Computed values

## defect stannite ZnGa2Se4
WC results
mean atomic volume: 23 A^3/atom

## monoclinic In3P2Sb (space group Cm)
Hartree-Fock results
mean atomic volume: 30 A^3/atom

## monoclinic CuGaTeSe (space group Cc)
LDA results
remark: doubtful: the gap is so narrow that the bands may be inverted
average electron effective mass: 0.04 m₀

## cubic NaCaCdAs (space group F-43m)
MS2 results
mean atomic volume: 24 A^3/atom